bare, unpassivated (001) surface of the monoclinic polymorph of HfO2, surface Hf atom (bonded to 5 O and H, and to C of the adsorbate; 0.8 Å below the adsorbate-free surface's top heavy atom) beside intact adsorbed GaMe3, coverage 0.95 per nm² / r2SCAN ΔSCF on r2SCAN+rVV10 geometries (remark: its lab check passed, but had no case like this; the surface is metastable, as it has a lower form; its calibration, in a metal, may not carry over; less sure for a transition metal in a compound) / Hf 4f7/2 binding energy (referenced to the vacuum level of the adsorbate-free surface, calibrated to one measured line) 22.15 eV